First-principles data

HSE06 hybrid DFT predicts that C49 TiSi2 (space group No. 63) (remark: not checked against measurements) has a combined area of the spin-up and spin-down Fermi surfaces of 13.1 Å⁻², a mean Fermi velocity vF of 5.96 ×10⁵ m/s and a g(EF), electronic density of states per atom at the Fermi level of 0.208 states/(eV atom).
LAK predicts that β-WB (space group Cmcm) (remark: not checked against measurements) has a combined area of the spin-up and spin-down Fermi surfaces of 42.3 Å⁻², a mean Fermi velocity vF of 8.33 ×10⁵ m/s and a g(EF), electronic density of states per atom at the Fermi level of 0.366 states/(eV atom).
DFT (PBEsol) predicts that B2 ScCu (space group Pm-3m) (remark: not checked against measurements) has a combined area of the spin-up and spin-down Fermi surfaces of 32.1 Å⁻², a mean Fermi velocity vF of 5.35 ×10⁵ m/s and a g(EF), electronic density of states per atom at the Fermi level of 0.628 states/(eV atom).
TASK predicts that β1-NiZn (space group P4/mmm) (remark: not checked against measurements) has a combined area of the spin-up and spin-down Fermi surfaces of 31.3 Å⁻², a mean Fermi velocity vF of 8.82 ×10⁵ m/s and a g(EF), electronic density of states per atom at the Fermi level of 0.260 states/(eV atom).
HSE06 hybrid DFT predicts that rock-salt HfN (remark: not checked against measurements) has a combined area of the spin-up and spin-down Fermi surfaces of 46.2 Å⁻², a mean Fermi velocity vF of 13.1 ×10⁵ m/s and a g(EF), electronic density of states per atom at the Fermi level of 0.266 states/(eV atom).
r2SCAN meta-GGA gives L10 CuAu (space group P4/mmm) (remark: not checked against measurements; the lattice has imaginary phonons at 295 K in one or more functionals) a combined area of the spin-up and spin-down Fermi surfaces of 38.4 Å⁻², a mean Fermi velocity vF of 12.4 ×10⁵ m/s and a g(EF), electronic density of states per atom at the Fermi level of 0.281 states/(eV atom).
DFT (PBEsol) gives Mg2Ni3P (space group R-3m) (remark: not checked against measurements) a combined area of the spin-up and spin-down Fermi surfaces of 29.8 Å⁻², a mean Fermi velocity vF of 5.17 ×10⁵ m/s and a g(EF), electronic density of states per atom at the Fermi level of 0.539 states/(eV atom).
LAK predicts that Ru3ScC (space group No. 221) (remark: not checked against measurements) has a combined area of the spin-up and spin-down Fermi surfaces of 21.6 Å⁻², a mean Fermi velocity vF of 5.34 ×10⁵ m/s and a g(EF), electronic density of states per atom at the Fermi level of 0.369 states/(eV atom).
TASK predicts that Pt2Al3 (space group P-3m1) (remark: not checked against measurements) has a combined area of the spin-up and spin-down Fermi surfaces of 17.6 Å⁻², a mean Fermi velocity vF of 11.5 ×10⁵ m/s and a g(EF), electronic density of states per atom at the Fermi level of 0.155 states/(eV atom).
RPBE predicts that SnNi2Zr2 (space group No. 127) (remark: not checked against measurements; the lattice has imaginary phonons at 295 K in one or more functionals) has a combined area of the spin-up and spin-down Fermi surfaces of 18.3 Å⁻², a mean Fermi velocity vF of 4.12 ×10⁵ m/s and a g(EF), electronic density of states per atom at the Fermi level of 0.541 states/(eV atom).
DFT (PBEsol) predicts that tetragonal SnP (remark: not checked against measurements) has a combined area of the spin-up and spin-down Fermi surfaces of 25.3 Å⁻², a mean Fermi velocity vF of 13.8 ×10⁵ m/s and a g(EF), electronic density of states per atom at the Fermi level of 0.254 states/(eV atom).
r2SCAN meta-GGA predicts that BeRh (space group No. 221) (remark: not checked against measurements) has a combined area of the spin-up and spin-down Fermi surfaces of 55.8 Å⁻², a mean Fermi velocity vF of 8.68 ×10⁵ m/s and a g(EF), electronic density of states per atom at the Fermi level of 0.628 states/(eV atom).
TASK predicts that LiAg2Ge (space group Fm-3m) (remark: not checked against measurements) has a combined area of the spin-up and spin-down Fermi surfaces of 26.2 Å⁻², a mean Fermi velocity vF of 11.7 ×10⁵ m/s and a g(EF), electronic density of states per atom at the Fermi level of 0.228 states/(eV atom).
LAK predicts that Cu3Au-type Ir3V (remark: not checked against measurements) has a combined area of the spin-up and spin-down Fermi surfaces of 27.5 Å⁻², a mean Fermi velocity vF of 6.92 ×10⁵ m/s and a g(EF), electronic density of states per atom at the Fermi level of 0.399 states/(eV atom).
RPBE predicts that ScGe (space group No. 63) (remark: not checked against measurements) has a combined area of the spin-up and spin-down Fermi surfaces of 18.9 Å⁻², a mean Fermi velocity vF of 4.66 ×10⁵ m/s and a g(EF), electronic density of states per atom at the Fermi level of 0.529 states/(eV atom).
DFT (PBEsol) gives breithauptite (NiSb) (space group No. 194) (remark: not checked against measurements) a combined area of the spin-up and spin-down Fermi surfaces of 31.9 Å⁻², a mean Fermi velocity vF of 7.93 ×10⁵ m/s and a g(EF), electronic density of states per atom at the Fermi level of 0.495 states/(eV atom).
DFT (PBEsol) predicts that CrB-type AlHf (remark: not checked against measurements) has a combined area of the spin-up and spin-down Fermi surfaces of 24.4 Å⁻², a mean Fermi velocity vF of 5.56 ×10⁵ m/s and a g(EF), electronic density of states per atom at the Fermi level of 0.548 states/(eV atom).
r2SCAN meta-GGA predicts that β-AlLi (remark: not checked against measurements) has a combined area of the spin-up and spin-down Fermi surfaces of 7.26 Å⁻², a mean Fermi velocity vF of 5.68 ×10⁵ m/s and a g(EF), electronic density of states per atom at the Fermi level of 0.170 states/(eV atom).
r2SCAN meta-GGA gives rock-salt NbC (space group Fm-3m) (remark: not checked against measurements) a combined area of the spin-up and spin-down Fermi surfaces of 42.6 Å⁻², a mean Fermi velocity vF of 8.59 ×10⁵ m/s and a g(EF), electronic density of states per atom at the Fermi level of 0.350 states/(eV atom).
LAK gives PbTi2C MAX phase (remark: not checked against measurements) a combined area of the spin-up and spin-down Fermi surfaces of 24.4 Å⁻², a mean Fermi velocity vF of 5.32 ×10⁵ m/s and a g(EF), electronic density of states per atom at the Fermi level of 0.512 states/(eV atom).
TASK gives InRuSc2 (space group No. 123) (remark: not checked against measurements) a combined area of the spin-up and spin-down Fermi surfaces of 16.6 Å⁻², a mean Fermi velocity vF of 7.62 ×10⁵ m/s and a g(EF), electronic density of states per atom at the Fermi level of 0.276 states/(eV atom).
HSE06 hybrid DFT gives Cu2CaGe2 (space group No. 139) (remark: not checked against measurements) a combined area of the spin-up and spin-down Fermi surfaces of 24.4 Å⁻², a mean Fermi velocity vF of 10.6 ×10⁵ m/s and a g(EF), electronic density of states per atom at the Fermi level of 0.250 states/(eV atom).
r2SCAN+SOC predicts that SrAu5 (space group P6/mmm) (remark: not checked against measurements) has a combined area of the spin-up and spin-down Fermi surfaces of 21.0 Å⁻², a mean Fermi velocity vF of 9.05 ×10⁵ m/s and a g(EF), electronic density of states per atom at the Fermi level of 0.344 states/(eV atom).
TASK gives Ag2SrGe2 (space group No. 139) (remark: not checked against measurements) a combined area of the spin-up and spin-down Fermi surfaces of 19.2 Å⁻², a mean Fermi velocity vF of 9.60 ×10⁵ m/s and a g(EF), electronic density of states per atom at the Fermi level of 0.277 states/(eV atom).